First-principles data

Task: estimate the DFT-PBEsol result for Hf₂CO (R3m, #160) (remark: doubtful).
Answer: average Fermi velocity 3.921 10⁵ m/s

Q: What does DFT-PBE give for AuCd-type MoIr?
A: The average Fermi velocity is 5.530 10⁵ m/s.

Q: What does DFT-PBEsol give for tetragonal titanium(II) hydride (remark: doubtful)?
A: The average Fermi velocity is 2.405 10⁵ m/s.

Task: estimate the DFT-r2SCAN result for 4H-metallic silver (initial space group P63/mmc) (remark: doubtful).
Answer: average Fermi velocity 14.17 10⁵ m/s and structural energy difference ΔE relative to the fcc phase -3.22 meV/atom